Compound  Symmetry  System  Method  Remark  Result
Li₃H₃As₂  Pm  -  r2SCAN+D4  -  E_f -0.3 eV atom⁻¹
Sn4S2SeTe  C2/m  -  LDA  -  mean atomic volume 25 Å³/atom
Ba₂CaGeTe₄  P2/m  -  LDA  -  E_f -1.3 eV atom⁻¹
KLaHf₂O₆  P4/mmm  -  mBEEF  doubtful  hole conductivity effective mass (directional harmonic mean) 1.631 m₀
Hf₂SnSSe₅  Cm  -  LDA  doubtful: it includes the strain energy of another functional's geometry  E_f -1.0 eV atom⁻¹
GaSeCl  P2₁/m  -  rVV10  without LO-TO splitting  highest-frequency Γ mode without LO–TO splitting 391 cm^-1
gamma-InSe  R3m  -  HSE06+D3  -  mean atomic volume 30 Å³/atom
BaRu₂Cd  R3̄m  -  PET-OMat-S (machine-learned potential)  -  E_f 0.3 eV atom⁻¹
NaCl-type SrO  -  +2.25% uniaxial strain along [001], other dimensions held  mBEEF  -  strain energy 3.559 meV atom⁻¹; uniaxial stress (tension positive) 3.230 GPa
AlSbSiSe  P3m1  -  MACE-MPA-0+D3(BJ) (machine-learned potential)  -  lowest zone-centre optic mode frequency (negative when imaginary) 53.10 cm^-1
ordered Ta₁.₅Nb₀.₅Co  Fmm2  -  r2SCAN  -  E_f -0.2 eV atom⁻¹
BiSb3S4Te2  Cm  -2% uniaxial strain along [010]  HSE06+D3(BJ)  -  computed direct gap E_g,dir 0.922 eV